Compound, Space group, Functional, Remark, Formation energy [eV per atom]
tetragonal Ir2NbTiY, "I-4m2, #119", DFT-PBEsol, -, -0.67
hexagonal W3Ta3SiGe2, "P-6, #174", r2SCAN-L, -, -0.16
Sr2Pd4As3, I-4m2, r2SCAN+D3(BJ)-ATM, -, -0.90
rhombohedral Ga3InV, "R-3m, #166", DFT (r2SCAN), -, -0.07
cubic AlRhRuTi, "F-43m, #216", r2SCAN-L, doubtful: it includes the strain energy of another functional's geometry, -0.98
Hf2MoSi2, P4/mbm, PET-OMat-S (machine-learned potential), -, -0.77
ScPt2Ge, Cmcm, MS1, -, -1.09
K2Sn4Se5S3, P1, PET-MAD-S 1.6 (machine-learned potential), -, -0.74
tetragonal Ga2PdIrLa, "P4/nmm, #129", r2SCAN+SOC, -, -0.84
rhombohedral Pt4B, "R-3m, #166", hybrid DFT (HSE06), doubtful: it includes the strain energy of another functional's geometry, -0.22
Hf2CS, R3m, r2SCAN+D3(BJ)-ATM, -, -1.56
tetragonal AlRh2Ti, "I4/mmm, #139", DFT-PBEsol, -, -1.00
orthorhombic NiCo3Pd2Ir2Si4, "Fmm2, #42", DFT-PBEsol, -, -0.55
hexagonal IrMg3Ca2, "P63/mmc, #194", DFT-PBEsol, -, -0.19
monoclinic BaSeP2O8, "C2/m, #12", SevenNet-0 (machine-learned potential), -, -1.97
monoclinic Bi3ScSe6, "P21/m, #11", DFT (r2SCAN), -, -0.73